hexagonal AlGaIn2S6 (P-6m2, hexagonal) by DFT-r2SCAN -> hole eff. mass (directional harmonic avg.) 1.080 m0, shear modulus (VRH average) 32.80 GPa, Hill-averaged Young's modulus 87.24 GPa, elastic stiffness coefficient c11 123.1 GPa, elastic stiffness coefficient c12 85.19 GPa